Simulation summary

[r2SCAN+rVV10] rhombohedral AgAuScInO₄ [R3m]: volume = 14.1 Å³/atom